Calculated properties

r2SCAN+rVV10 run on substrate-free Hf0.5Zr0.5O2 film with a thickness of 6 cation layers, cut parallel to the (111) plane of the polar Pca21 crystal, polar axis c, Hf and Zr in alternate planes, with 1 × (OH⁻ added on the positive face and H⁺ added on the negative face), doped with 2 N for O and 1 O vacancy per 45 Å² cell, dopants in the middle layers (remark: not checked against measurements; sensitive to the arrangement of H; the k-mesh can miss a band edge) finished: ionisation energy (polarization's positive face) = 6.58 eV, ionisation energy (polarization's negative face) = 5.84 eV, electron affinity (polarization's positive face) = 2.66 eV, electron affinity (polarization's negative face) = 1.92 eV, calculated band gap (counting any surface states) = 3.92 eV